r2SCAN run on NiCuBe2 (space group Fm-3m) finished: resistivity at 300 K = 5.3 μΩ cm
r2SCAN run on trigonal Y₂PBr₂ (space group P3̄m1, No. 164) finished: resistivity at 300 K = 32.3 μΩ cm
r2SCAN run on cubic Ti₃VC₄ (space group Pm3̄m, No. 221) finished: resistivity at 300 K = 29.5 μΩ cm
r2SCAN run on hexagonal SrInSn (space group P6₃mc, No. 186) finished: resistivity at 300 K = 60.0 μΩ cm
r2SCAN run on MoN (space group P63/mmc) finished: resistivity at 300 K = 18.8 μΩ cm
PBEsol run on hexagonal KSr₂Cu₂Br₂ (space group P6̄m2, No. 187) finished: resistivity at 300 K = 23.2 μΩ cm
r2SCAN run on Ta5As4 (space group I4/m) finished: resistivity at 300 K = 47.6 μΩ cm
r2SCAN run on tetragonal SrAu₂Si₂ (space group I4/mmm, No. 139) finished: resistivity at 300 K = 16.6 μΩ cm
r2SCAN run on monoclinic La₂C₂I (space group C2/c, No. 15) finished: resistivity at 300 K = 80.5 μΩ cm
r2SCAN run on rhombohedral Li₃Pd₂ (space group R3̄m, No. 166) finished: resistivity at 300 K = 9.2 μΩ cm
r2SCAN run on monoclinic YbBe₂Si₂ (space group C2/m, No. 12) finished: resistivity at 300 K = 20.4 μΩ cm
r2SCAN run on cubic NiPtBe₂ (space group Fm3̄m, No. 225) finished: resistivity at 300 K = 5.9 μΩ cm
r2SCAN run on cubic Pd₂AgBi (space group Fm3̄m, No. 225) finished: resistivity at 300 K = 22.9 μΩ cm
r2SCAN run on tetragonal KIr₂P₂ (space group I4/mmm, No. 139) finished: resistivity at 300 K = 22.2 μΩ cm
PBEsol run on YMgIn (space group P-62m) finished: resistivity at 300 K = 40.4 μΩ cm
r2SCAN run on Li2PtH2 (space group I4/mmm) finished: resistivity at 300 K = 9.2 μΩ cm
r2SCAN run on hexagonal LaNiZn (space group P6̄2m, No. 189) finished: resistivity at 300 K = 72.5 μΩ cm
r2SCAN run on YCd2In (space group P4/mmm) finished: resistivity at 300 K = 20.0 μΩ cm
PBEsol run on tetragonal SrGaN (space group P4/nmm, No. 129) finished: resistivity at 300 K = 28.9 μΩ cm
r2SCAN run on tetragonal LaMgSiB₃ (space group I4/mmm, No. 139) finished: resistivity at 300 K = 13.5 μΩ cm
PBEsol run on Zr3InB (space group Pm-3m) finished: resistivity at 300 K = 68.0 μΩ cm
r2SCAN run on Rh2As (space group Fm-3m) finished: resistivity at 300 K = 4.5 μΩ cm
PBEsol run on half-Heusler MgAuSn (space group F-43m) finished: resistivity at 300 K = 7.3 μΩ cm
PBEsol run on tetragonal Co₂NiBe₅ (space group P4/mmm, No. 123) finished: resistivity at 300 K = 10.6 μΩ cm
PBEsol run on cubic TaNb (space group Pm3̄m, No. 221) finished: resistivity at 300 K = 13.9 μΩ cm [experiment: Nb0.5Ta0.5 (alloy, Im-3m): resistivity = 16.66 μΩ cm (300 K, drawn wire)]
r2SCAN run on C11b TaNi₂ finished: resistivity at 300 K = 18.2 μΩ cm
r2SCAN run on cubic OsSi (space group Pm3̄m, No. 221) finished: resistivity at 300 K = 4.6 μΩ cm
PBEsol run on tetragonal YCoGa₅ (space group P4/mmm, No. 123) finished: resistivity at 300 K = 13.2 μΩ cm
r2SCAN run on hexagonal RhIrB₂ (space group P6̄m2, No. 187) finished: resistivity at 300 K = 7.2 μΩ cm
PBEsol run on hexagonal ThAl₃ (space group P6₃/mmc, No. 194) finished: resistivity at 300 K = 16.7 μΩ cm
r2SCAN run on tetragonal NaMg₂Pd₂Pt (space group P4/mmm, No. 123) finished: resistivity at 300 K = 3.8 μΩ cm
r2SCAN run on trigonal MgPd₂Sn₂ (space group P3̄m1, No. 164) finished: resistivity at 300 K = 10.1 μΩ cm